Experimentally, PdF2 (phase not stated) has a formation enthalpy of -1.619 eV/atom (298.15 K).
Task: estimate the r²SCAN result for PdF2 in P3_121.
Answer: formation energy -1.33 eV/atom

Task: estimate the r²SCAN+rVV10 result for W3MoTe2Se6 in P3m1.
Answer: formation energy -0.49 eV/atom

Q: What does r²SCAN give for FePd12Ag3 in P4/mmm?
A: The formation energy is -0.06 eV/atom.

Q: What does r²SCAN+rVV10 give for Sr3US6 in R-3c?
A: The formation energy is -2.01 eV/atom.

Q: What does r²SCAN+rVV10 give for La2BiTe in I4_1/amd?
A: The formation energy is -1.60 eV/atom.

Q: What does r²SCAN give for La2NiRuB2N2 in P-4m2?
A: The formation energy is -1.09 eV/atom.

Task: estimate the r²SCAN result for ZrTiNi2 in Amm2.
Answer: formation energy -0.39 eV/atom

Q: What does r²SCAN+rVV10 give for C13H12N2O2 in P2_1?
A: The formation energy is -0.06 eV/atom.

Q: What does r²SCAN give for La4CoAu2 in C2/m?
A: The formation energy is -0.49 eV/atom.

Q: What does r²SCAN+rVV10 give for Ba6Pd2As in C2/m?
A: The formation energy is -0.61 eV/atom.

Q: What does r²SCAN+U+rVV10 give for K5VI8 in Cmmm?
A: The formation energy is -1.33 eV/atom.

Q: What does r²SCAN+rVV10 give for Hg2SnI2 in Cmmm?
A: The formation energy is -0.25 eV/atom.